First-principles data

SnLa$_{2}$S$_{5}$ (Pbam, no. 55) by GGA-PBE (remark: doubtful) → DOS within ~0.4 eV of E$_{F}$ 0.076 states/eV per atom
Ta$_{3}$VSi$_{4}$ (Pmm2, no. 25), W$_\text{Ta}$ (site 2 of 3), 16.7% W by DFT-LDA → lattice constant a 3.094 Å, lattice parameter b 7.841 Å, lattice constant c 4.823 Å, mean dopant-site bond length (CN = 12) 2.762 Å, per-atom volume change ΔV/V$_{0}$ -0.899 %
Hf$_{2}$CuLiSe$_{5}$ (Cmcm, no. 63) by MACE-MPA-0+D3(BJ) (machine-learned potential) → V/N 21 Å^3/atom
FeCoPdNi (Pmmm) by PET-OMat-S (machine-learned potential) → Voigt–Reuss–Hill shear modulus 82.89 GPa, Hill-averaged Young's modulus 215.5 GPa, VRH Poisson's ratio 0.300
ordered InSe$_{0.75}$S$_{0.25}$ (C2/m, no. 12), ultrathin sheet, 1 layer by r2SCAN+D3(BJ) → formation energy from the elements -0.6 eV/atom
ordered Ba$_{0.5}$Sr$_{0.5}$Si$_{2}$ (P2/m, no. 10), v$_\text{Ba}$[0], 24-atom cell, from the pure elements by GGA-PBEsol → energy of formation 2.8 eV
L12 Fe$_{3}$Ge (111) surface, 4.2 Å film by GGA-PBE → net magnetization 1.7 μB per atom
AlGa$_{2}$As$_{2}$Sb (I-4m2, no. 119) by PET-OMat-S+D3(BJ) (machine-learned potential) → lowest Γ-point phonon frequency excluding acoustic modes (imaginary reported as negative) 56.62 cm-1
MoTi$_{2}$Si$_{6}$ (C222, no. 21), O$_\text{i}$[0], 36-atom cell by GGA-PBEsol → DOS within ~0.4 eV of E$_{F}$ 0.320 states/eV per atom
WPCl, P$_\text{Cl}$[0] in a sheet, 36-atom cell by GGA-PBEsol (remark: doubtful) → E$_{vac}$ − E$_{F}$ 6.2 eV
Ta2NbSi6 (C222) by r2SCAN+rVV10 → DOS within ~0.2 eV of E$_{F}$ 0.344 states/eV per atom
GeSb$_{2}$Se$_{4}$ (R3m, no. 160) by rev-vdW-DF2 → V/N 26 Å^3/atom
ordered W$_{0.5}$Mo$_{0.5}$Te$_{2}$ (P2$_{1}$/m, no. 11), Sb$_\text{Te}$ (site 1 of 4), 6.25% Sb by PBE+D3(BJ) → DOS within ~0.4 eV of E$_{F}$ 0.326 states/eV per atom
ordered Hf$_{0.75}$Ti$_{0.25}$O$_{2}$ (C222, no. 21) by GGA-PBEsol → static relative permittivity 19
AgCa (001) surface (Cmcm, no. 63), 9.4 Å film by GGA-PBE → nearest-neighbor distance averaged over all atoms 2.999 Å, slab thickness between the outermost nuclei 6.864 Å, shortest interatomic distance 2.866 Å
AlB$_{3}$N$_{4}$ (Pm, no. 6) by HSE06@PBE → theoretical electronic band gap 4.2 eV
TiMoN (I-4m2), (100) surface, 4.2 Å film by DFT-LDA → DOS within ~0.2 eV of E$_{F}$ 0.732 states/eV per atom
ZrTiSi2 (Pmn21), neutral Ti vacancy, 32-atom cell by GGA-PBE → average displacement of first-nearest-neighbor atoms away from the defect site -0.069 Å, maximum host-atom displacement 0.121 Å
ordered Sn$_{0.5}$Ge$_{0.5}$ (0001) surface (R-3m, no. 166), 7.1 Å film, hydrogen-capped by GGA-PBEsol → ionization energy 4.6 eV
Zr$_{2}$SrBaO$_{6}$ (Pmm2, no. 25) by B3LYP → theoretical electronic band gap 5.2 eV
bismuth(III) selenide, ultrathin sheet by HSE → theoretical largest eigenvalue gap in the neighborhood of the Fermi level 1.479 eV, theoretical electronic gap between occupied and empty levels 1.479 eV
W$_{2}$MoO$_{9}$ (P-3m1, no. 164) by r²SCAN (remark: doubtful) → directional harmonic mean hole mass ⟨1/m$_{h}$*⟩⁻¹ 1.665 m₀
Au$_{3}$Sc (0001) surface (P6$_{3}$/mmc, no. 194), 4.8 Å film by PET-OMat-S (machine-learned potential) → specific surface energy 0.9 J/m²
Ga3AlP3Sb (Pmm2) by PBE+D3 → V/N 23 Å^3/atom